r2SCAN+rVV10 gives the reaction Si-H* + Hf(NEtMe)4 → Si-NEtMe* + HfH(NEtMe)3 (ligand's swap with surface hydrogen) on H-saturated Si(100)-(2×1) dimer surface, one H per dimer atom (1.18 nm² supercell) (remark: crowded by its periodic images) a change in activation energy on including ZPE, with the adsorbed state as the initial state of -0.02 eV and a zero-point correction to E_TS, with the separated reactants as the zero of energy of -0.02 eV.